Calculated properties

* bare, unpassivated (0001) surface of the α polymorph of Al₂O₃, surface Al atom (bonded to 3 O, and to Cl of the adsorbate; 0.4 Å above the adsorbate-free surface's top heavy atom; Al-O 1.72 to 1.75 Å, Al-adsorbate Cl 2.28 Å; one of 3 alike) beside the adsorbed product of the step SiCl3* → SiCl2* + Cl* (earlier: Si2Cl6 dissociates at its bond to SiCl3; SiCl3 = trichlorosilyl), adsorbate coverage of 0.73 per nm²: r2SCAN on r2SCAN+rVV10 geometries (remark: the product may have lower forms) Bader effective charge of aluminum in the ground state 2.47 e, Bader charge on core-ionised Al, counting the hole's positive charge 2.89 e, highest minus lowest initial-state Al 2p3/2 core-level shift (CLS) among like atoms 0.34 eV
* bare (111)-oriented aluminum surface, surface Al atom (bonded to 10 Al, and to Zn of the adsorbate; 2.3 Å below the adsorbate-free surface's top heavy atom) beside the adsorbed product of the step ZnEt* → Zn* + Et* (earlier: ZnEt2 dissociates at its bond to Et), adsorbate coverage of 0.91 per nm²: r2SCAN on r2SCAN+rVV10 geometries (remark: the product may have lower forms) Bader effective charge of aluminum in the ground state 0.18 e, Bader charge on core-ionised Al, counting the hole's positive charge -1.56 e
* rhombohedral LaAlO3, Bi on Al's site, charge +2, atom: Al with 6 O at 1.86 to 1.91 Å, 3.9 Å from the defect: DFT-r2SCAN ground-state partial charge on aluminum from Bader analysis 2.52 e, change in Al Bader charge relative to the perfect crystal 0.00 e